orthorhombic SrSCl (space group Immm, orthorhombic) by r2SCAN+U -> crystallographic density Dx 3.10 g cm⁻³, energy above the convex hull of competing phases 16 meV per atom
monoclinic RuSrSi2 (space group P2_1/m, monoclinic) by r2SCAN -> magnetic moment 0.00 μB/atom